DFT results

* fluorinated α-phase Al2O3(0001) with 15.3 F per square nanometre, reaction Al(NMe2)3* → Al vacancy + Al(NMe2)3(g) at a top Al atom (originally bonded to 3 O and 3 F), surface unit cell of 1.37 nm²: RPBE//r²SCAN+rVV10 (remark: not checked against measurements; the last uptake includes an O atom's return to its site) desorption energy of the etch product -1.10 eV
* fluorinated monoclinic HfO2(-111) surface at a F coverage of 18.3 nm⁻², reaction Hf(C2H5)2* + 2 F* → Hf vacancy + HfF2(C2H5)2(g) at a top Hf atom (originally bonded to already come out onto the surface, 6.3 Å from its site, and has 6 F), rebuilt surface geometry, in-plane cell area 1.31 nm²: r²SCAN+rVV10 (remark: not checked against measurements; the surface has many rebuilt forms, and lower ones may exist; the surface is metastable, as it has a lower form) desorption energy of the etch product 2.78 eV